crystal, space group, case, theory, remark, result, lab value
zinc-blende cadmium selenide, F-43m, -, GW (G0W0 from PBE), -, computed E_g (direct) 1.265 eV, "band gap = 1.7 eV (zincblende, 300 K)"
CoHfSi, F-43m, -0.75% biaxial strain in the (110) plane, PET-OMat-S (machine-learned potential), -, V/N 16.0 Å³ per atom, -
Zn2SeTe, Pmn21, -, PBEsol, -, lattice parameter a 4.133 angstrom; unit-cell parameter b 7.158 angstrom; c-axis length 6.782 angstrom; volumetric mass density 5.583 g/cm3; mean distance to the closest neighbouring atom 2.487 angstrom, -
Zn3Hg2SeTe4, Imm2, -, PBEsol, doubtful: the gap is so narrow that the bands may be crossed or inverted, computed E_g (direct) 0.071 eV, -
TiCoGa5, P4/mmm, -, PBEsol, -, N(E) within ~0.2 eV of E_F 0.418 states/eV per atom, -
MoMnBa2O6, P4/mmm, -, PBEsol, -, net spin moment 0.31 μB per atom, -
GaInPAs, P3m1, -, PBE, doubtful, "elastic modulus C44 25.89 GPa; Poisson's ratio from the Hill-averaged bulk and shear moduli 0.289; theoretical Vickers hardness (H_v, empirical model) 4.273 GPa; v_L (polycrystal) 4.460 km/s; v_t (polycrystal) 2.429 km/s; Debye temperature from elastic constants 275.4 K", -
zinc-blende indium arsenide, F-43m, +4.5% shear strain between [001] and [110], PET-OMat-S (machine-learned potential), -, total energy per atom referenced to zero strain 6.448 meV atom⁻¹; shearing stress (τ) 1.544 GPa, -
SnZrSr2O6, P4/mmm, -, LDA, -, directionally averaged hole effective mass (harmonic mean) 1.323 m₀, -
ordered Ta0.25Nb0.75, Fm-3m, -, WC, -, computed E_g 0.00 eV, -
Y4Se3, R-3m, -, PBEsol, -, computed E_g 0.00 eV, -
ordered Ga0.5Al0.5Sb, Cm, -, PBEsol, -, volumetric mass density 4.879 g/cm3; mean distance to the closest neighbouring atom 2.653 angstrom; lattice parameter a 16.11 angstrom; unit-cell parameter b 4.335 angstrom; c-axis length 10.34 angstrom; conventional-cell β 105.9 deg, -
ordered Ga0.75Al0.25As, P3m1, -, HSEsol, -, computed E_g (direct) 1.122 eV, "Ga0.75Al0.25As (alloy, F-43m): band gap = 1.81 eV (film, 300 K, direct, reflectivity)"
ZnLaPt2, P4/mmm, -, PBE, -, ΔH_f -0.70 eV/atom, -
Ta2SrNaO6, Cmmm, +2% biaxial strain in the (001) plane, PBEsol, -, N(E) within ~0.2 eV of E_F 0.168 states/eV per atom, -
ZnBa2O3, C2/c, -, r2SCAN, doubtful: it includes the strain energy of another functional's geometry, ΔH_f -2.41 eV/atom, -
In2GeSiO7, Cm, -1.2% biaxial strain in the (010) plane, PBE, -, total energy per atom referenced to zero strain 2.221 meV atom⁻¹; average in-plane stress (σ_xx + σ_yy)/2 (tensile > 0) -2.067 GPa, -
GeY2S4, I-4m2, +1.5% uniaxial strain along [001], PBE, -, total energy per atom referenced to zero strain 1.748 meV atom⁻¹; axial stress under uniaxial loading (tensile positive) 1.605 GPa, -
TiLa2CaO6, R-3, -, PBE, -, ΔH_f -3.29 eV/atom, -
GeBiSbS4, R3m, -, LDA, without LO-TO splitting, maximum zone-center phonon frequency (no LO-TO splitting) 291 cm^-1, -
zinc-blende InP, F-43m, -, r2SCAN, -, computed E_g 1.04 eV, band gap = 1.35 eV (cubic (-43m))
Sn4Ni5Co3Ti4, P-43m, -, PBEsol, "doubtful: the average over energy may be far from the value at the Fermi level itself, and can even change the other way", N(E) within ~0.4 eV of E_F 0.888 states/eV per atom, -
Lu2ZnS4, -, two-dimensional crystal, PBEsol, doubtful: the smearing may have much effect on the result, electron affinity 6.00 eV, -
ordered In0.5Al0.5Bi, Pmm2, on the lattice of InAlSb2, revTPSS, -, N(E) within ~0.2 eV of E_F 0.421 states/eV per atom; mean Fermi speed 9.688 10⁵ m/s, -